Simulation summary

BBeH<sub>5</sub> (space group I2<sub>1</sub>2<sub>1</sub>2<sub>1</sub>) was studied in r²SCAN (remark: the crystal is unstable), where its H<sub>2</sub> removal energy averaged over the entire H<sub>2</sub> content equals 0.23 eV per molecule. H<sub>18</sub>Mg<sub>3</sub>W<sub>2</sub> (space group R-3c) was studied in r²SCANh, where its H<sub>2</sub> removal energy averaged over the entire H<sub>2</sub> content equals 0.38 eV per molecule and its theoretical gravimetric H<sub>2</sub> release capacity equals 3.96 %. Within r²SCAN, Cs<sub>2</sub>H<sub>8</sub>Mg<sub>3</sub> (space group C2/m) is found to have a H<sub>2</sub> removal energy averaged over the entire H<sub>2</sub> content of 1.04 eV per molecule and a theoretical gravimetric H<sub>2</sub> release capacity of 2.33 %. Within r²SCAN, AlH<sub>4</sub>Li (space group Pnma) (remark: the crystal is unstable) is found to have a H<sub>2</sub> removal energy averaged over the entire H<sub>2</sub> content of 0.32 eV per molecule. Within r²SCAN, TiCoH3 (space group Cmcm) is found to have a H<sub>2</sub> removal energy averaged over the entire H<sub>2</sub> content of 0.54 eV per molecule and a theoretical gravimetric H<sub>2</sub> release capacity of 2.75 %. Within r²SCAN, LaSc(BH4)6 (space group Fm-3) (species: H2, floor: H2 0.35) is found to have a H<sub>2</sub> removal energy averaged over the entire H<sub>2</sub> content of 0.34 eV per molecule and a theoretical gravimetric H<sub>2</sub> release capacity of 8.86 %. Within r²SCAN, MgNiH4 (space group I4/mcm) (remark: the crystal is unstable) is found to have a H<sub>2</sub> removal energy averaged over the entire H<sub>2</sub> content of -0.09 eV per molecule. GaH<sub>4</sub>Na (space group Cmcm) was studied in r²SCAN, where its H<sub>2</sub> removal energy averaged over the entire H<sub>2</sub> content equals 0.31 eV per molecule and its theoretical gravimetric H<sub>2</sub> release capacity equals 4.17 %. Within r²SCAN, H<sub>12</sub>Mg<sub>3</sub>Rh<sub>2</sub> (space group R3) is found to have a H<sub>2</sub> removal energy averaged over the entire H<sub>2</sub> content of 0.55 eV per molecule and a theoretical gravimetric H<sub>2</sub> release capacity of 4.16 %.